Simulation summary

Q: What does r²SCAN+D4 give for the (10-17) surface of Sb4Te3S3 in R3m (remark: perhaps lowered by a distortion)?
A: The specific surface energy is 0.34 J/m2.